First-principles data

formula; space group; system; method; remark; calculated band gap [eV]; expt.
rutile SnO2; P42/mnm; -; HSE06 hybrid DFT; -; 2.40; band gap = 3.5 eV (rutile)
c-BN; -; -; GW (G₀W₀@PBE); -; 5.96; band gap = 6.0 eV (cubic (zincblende), indirect)
InGaAl2N4; I-4; (100) surface, t_film = 4.6 Å; HSEsol; -; 1.58; -
SnGeSe2; P2_1/m; -; HSE06 hybrid DFT; -; 1.12; -
LaYO3; P2_1/m; (010) surface, t_film = 5.7 Å; PBE0@PBE; -; 4.64; -
Ge4Se3S; -; free-standing 2D crystal; HSEsol; -; 1.40; -
ZrSnS2Se2; Cm; sheet, 2 layers; rev-vdW-DF2; -; 0.00; -
Li2AgGe; Fm-3m; (110) surface, 6.6 Å film; DFT-LDA; -; 0.00; -
LaSi2NbO8; I-4m2; (100) surface, t_film = 6.9 Å; optB88-vdW; -; 2.52; -
SnSiC2; I-42d; (110) surface, 5.0 Å film; rev-vdW-DF2; -; 0.00; -
GaAlN2; R3m; (11-20) surface, 6.3 Å film; PBE0@PBE; -; 3.98; -
AgIn; P-6m2; (11-20) surface, t_film = 6.5 Å; WC; -; 0.00; -
AgCu2AuSn2; I4mm; (100) surface, t_film = 8.4 Å; PBE+D3; -; 0.00; -
InGaZnO4; R3m; (11-20) surface, t_film = 5.0 Å; revPBE+D3; -; 1.29; bulk InGaZnO4 (phase not stated): band gap = 3.4 eV
FeVSi2; P2_1; (100) surface, t_film = 4.6 Å; DFT (PBE); doubtful; 0.00; -
Ga6Te3Se2S; -; free-standing 2D crystal; revPBE; -; 1.26; -